{"compound": "zinc-blende aluminum monophosphide", "space_group": "F-43m", "system": "H in an interstitial position, charge state +1, free-carrier scattering neglected, defect concentration 1 × 10²⁰ cm⁻³", "method": "HSE06 (partly with r²SCAN force constants) + T-matrix and Boltzmann transport", "remark": "the same calculation in r2SCAN missed its lab check on dopants that give free carriers; the defect's scattering is probably a little low; rough, as an atom is too loosely held to be harmonic", "reduction of the lattice thermal conductivity at 300 K [%]": 59, "added thermal resistivity at 300 K [m K/kW]": 14}
{"compound": "gallium mononitride", "system": "Br incorporated on the N sublattice, q = +2, defect density 1×10²⁰ cm⁻³, without phonon-carrier scattering, orientational average", "method": "HSE06 (partly with r²SCAN force constants) + T-matrix and Boltzmann transport", "remark": "the same calculation in r2SCAN missed its lab check on dopants that give free carriers; the defect's scattering is probably a little low", "reduction of the lattice thermal conductivity at 300 K [%]": 58, "added thermal resistivity at 300 K [m K/kW]": 5.8}